Crystal	Symmetry	Method	Energy of formation [eV/atom]
orthorhombic V2DyO4	Fddd	r²SCAN+U	-2.94
hexagonal Pt4Si	P6_3/mmc	r2SCAN	-0.19
monoclinic Na21CaZr12O37N	Pm	HSE06	-2.61
monoclinic Al5Ga3Fe2	P2_1	r2SCAN	-0.12